DFT results

Q: What does TASK give for the H interstitial at SiO2/4H-SiC interfaces on the two polar faces (4.6 Å into the 4H-SiC from interface 1, the Si face, (0001), of 4H-SiC against SiO2, bonded to 1 C + 1 Si at charge +1, bonded to 3 Si at charge -1) (remark: one site in one model; a metastable level in HSE06; its depth differs with its charge; the same calculation in HSE06 missed its lab check)?
A: The ε(0/-1) − E_VBM, 4H-SiC is 0.91 eV.